Calculated properties

We ran PBEsol on In<sub>2</sub>S<sub>3</sub>Y (P-3m1) and found that its formation energy is -1.1 eV/atom.